DFT results

According to r²SCAN, Pd13S2 (P-1) has a Drude plasma frequency of 2.56 eV, an rms band velocity at the Fermi level of 2.59 ×10⁵ m/s, an interconnect figure of merit ρλ of 20.6 ×10⁻¹⁶ Ω m², a lowest plasma frequency ωp of 2.42 eV, a maximum plasma frequency of 2.77 eV and a ρλ along the most favorable axis of 17.9 ×10⁻¹⁶ Ω m².
At the r²SCAN level, Ti2V3Al3 (Pmmm) shows a Drude plasma frequency of 2.01 eV, an rms band velocity at the Fermi level of 2.36 ×10⁵ m/s, an interconnect figure of merit ρλ of 30.2 ×10⁻¹⁶ Ω m², a lowest plasma frequency ωp of 1.56 eV, a maximum plasma frequency of 2.22 eV and a ρλ along the most favorable axis of 24.7 ×10⁻¹⁶ Ω m².